{"compound": "AlPdCsF6", "space_group": "Pnma, no. 62", "method": "r2SCAN and HSE06", "ε(0)": 6.8}
{"compound": "V2Y2O7", "space_group": "P-1, no. 2", "method": "r2SCAN+U and HSE06", "ε(0)": 12.9}
{"compound": "Cu2PO4", "space_group": "P-1, no. 2", "method": "PBEsol+U", "ε(0)": 12.1}
{"compound": "zircon-type samarium arsenate", "method": "DFT-r2SCAN", "ε(0)": 9.1}
{"compound": "IrSm2LiO6", "space_group": "P2_1/c, no. 14", "method": "r2SCAN and HSE06", "ε(0)": 18.7}
{"compound": "WCr2F8", "space_group": "P-1, no. 2", "method": "r2SCAN+U and HSE06", "ε(0)": 7.7}
{"compound": "RuFeBa4O8", "space_group": "Cmmm, no. 65", "method": "r2SCAN+U and HSE06", "ε(0)": 28.6}
{"compound": "Ba2P2S6 (barium hexathiohypodiphosphate)", "space_group": "P2_1/c, no. 14", "method": "r2SCAN and r2SCAN+rVV10", "ε(0)": 8.5}
{"compound": "Sr3GeSe4", "space_group": "Pmm2, no. 25", "method": "r2SCAN and r2SCAN+rVV10", "ε(0)": 62.4}
{"compound": "ScSr2AsO6", "space_group": "Fm-3m, no. 225", "method": "DFT-r2SCAN", "ε(0)": 22.9}
{"compound": "Au2BaO2", "space_group": "I4_1/amd, no. 141", "method": "DFT-r2SCAN", "ε(0)": 18.8}
{"compound": "Hf4CaSr3O12", "space_group": "Pm, no. 6", "method": "DFT-r2SCAN", "ε(0)": 29.7}